First-principles data

gaseous WMe3, name: trimethyltungsten; B2GP-PLYP-D3(BJ)//ωB97X-D3(BJ) (remark: the doublet is spin-contaminated, so the true gap may differ much); doublet–quartet electronic energy gap (E_D − E_Q) 0.52 eV